DFT results

LAK on r2SCAN geometries run on low-density amorphous structure of InGaZnO4 at 5.53 grams per cubic centimetre, O atom (bonded to 1 In, 1 Ga and 2 Zn at 1.86 to 2.33 Å), pristine, quenched model 2 (remark: such values missed their lab check; a learned potential made the glass) finished: ¹⁷O C_Q = -3.28 MHz